First-principles data

## Ba2Ca2P2O (I4/mmm)
derived from diffusion Monte Carlo on cohesion (with LDA's fixed nodes) and from the RPA on formation and cohesion (on r2SCAN's orbitals) results
RPA underestimate of E_coh: 0.06 eV per atom

## Mg6SeS5 (C2/m)
derived from diffusion Monte Carlo on cohesion (with LDA's fixed nodes) and from the RPA on formation and cohesion (on r2SCAN's orbitals) results
RPA underestimate of E_coh: 0.17 eV per atom